DFT results

Task: estimate the harmonic transition-state theory on RPBE//rev-vdW-DF2 result for the reaction Si2H6* → SiH3SiH2* + H* on Si-terminated tetragonal MoSi2(112) precovered with 7.3 O per nm² (1.24 nm² cell) (remark: the layer has a lower arrangement that the search missed; the surface itself rearranges; counts from the reactant's rearranged layer; may include a further rebuilding of the surface; a lower path may have been missed; any barrier to entering the layer is left out).
Answer: log10 of the reaction probability per collision from the gas (300 °C, if the layer doesn't block it) -8.6